* clean W(110), H2 adsorbed on a full inhibitor layer of pyrrole (bound by pyrrole → C4H4N* + ½ H2; 4.7 per nm²), slab cell with a surface area of 1.48 nm²: optB88-vdW//r²SCAN+rVV10 (remark: r2SCAN+rVV10 missed its lab check on layers' densities and losses) adsorption energy for molecular (undissociated) adsorption, negative if favourable -0.05 eV
* amorphous SiO₂ surface bearing 4.1 OH groups per nm², reaction O-H* + Mo(MeCp)(CO)2(NO) → O-Mo(CO)2(NO)* + MeCpH (Mo(MeCp)(CO)2(NO) = dicarbonyl(methylcyclopentadienyl)(nitrosyl)molybdenum) at a full inhibitor layer of (dimethylamino)trimethylsilane (bound by SiMe3(NMe2) + H* → SiC3H9* + C2H7N; 2.8 per nm²), lateral cell area 1.45 nm², under 10 Pa of gas: transition-state theory on rev-vdW-DF2//r²SCAN+rVV10 (remark: not checked against measurements; a higher saddle may lie on the way; a structure isn't fully relaxed; from a constrained structure, not a true saddle; one patch of a glass that a learned potential made; the slab has a lower form; with estimated vibrations) log10 of net reaction events per site per second at 150 °C, disregarding competing reactions -40.3, log10 of net reaction events per site per second at 250 °C, disregarding competing reactions -32.8, log10 of net reaction events per site per second at 350 °C, disregarding competing reactions -27.7
* bare TiN(100) slab, inhibitor layer of benzaldehyde (bound by benzaldehyde → benzaldehyde*), slab cell with a surface area of 1.78 nm²: RPBE//r²SCAN+rVV10 (remark: r2SCAN+rVV10 missed its lab check on layers' densities and losses; some of the full layer's molecules are radicals) saturation coverage, until sites run out or further molecules gain over 0.5 eV less than the first 2.8 molecules per nm²
* clean Cu(111), HfCl4 adsorbed on a full inhibitor layer of 1-hexene (bound by BuCHCH2 → C6H11* + ½ H2; 2.7 per nm²), less one molecule per cell,, slab cell with a surface area of 1.48 nm²: transition-state theory on rev-vdW-DF2//r²SCAN+rVV10 (remark: not checked against measurements; the inhibitors move aside, over an unknown barrier; with estimated vibrations) Arrhenius E_des for intact molecular desorption at 250 °C 1.10 eV, log10 of the molecular desorption rate constant in s⁻¹ at 150 °C 3.7, log10 of the molecular desorption rate constant in s⁻¹ at 250 °C 6.2, log10 of the molecular desorption rate constant in s⁻¹ at 350 °C 7.9
* amorphous HfO2 with 6.7 OH per nm², reaction O-H* + HfCl4 → O-HfCl3* + HCl at a full inhibitor layer of hexafluoroacetylacetone (enol) (bound by Hhfac + OH* → C5HO2F6* + H2O; 2.5 per nm²), less one molecule per cell,, 1.19 nm² cell, gas at 10 Pa: transition-state theory on rev-vdW-DF2//r²SCAN+rVV10 (remark: not checked against measurements; one patch of a glass that a learned potential made; the reference layer relaxed to a lower form; with estimated vibrations) E_a(from adsorbed state, 250 °C) in the Arrhenius rate law 0.59 eV, log10 of the surface reaction rate constant relative to the adsorbed state, k in s⁻¹, T = 250 °C 7.5, common logarithm of the rate coefficient for the reverse process (per second) at 250 °C 10.4, Arrhenius activation energy for desorption of the gaseous product at 250 °C 0.40 eV, base-10 logarithm of the product desorption rate constant in s⁻¹ at 250 °C 10.4, log10 of the reactive sticking probability at 250 °C -0.3
* clean Ru(0001), reaction [C6H6O3P]* + Ru(tmm)(CO)3 → [C6H6O3P]Ru(tmm)(CO)2* + CO (Ru(tmm)(CO)3 = tricarbonyl(trimethylenemethane)ruthenium) at a full inhibitor layer of phenylphosphonic acid (bound by PhPO3H2 → PC6H6O3* + ½ H2; 1.9 per nm²), slab cell with a surface area of 1.57 nm²: optB88-vdW//r²SCAN+rVV10 (remark: not checked against measurements) reaction energy with the products still adsorbed, referenced to the separated reactants 0.46 eV, energy of the separated products relative to the separated reactants 0.88 eV